Ge7C in P3m1, neutral carbon on the germanium site (site 3 of 7), calculated in a cell of 32 atoms by PBEsol => density of states within about 0.4 eV of the Fermi energy 0.160 states/eV per atom